TaMn (Pm-3m, cubic) by r2SCAN, from the Fermi surface → mean plasma frequency 4.57 eV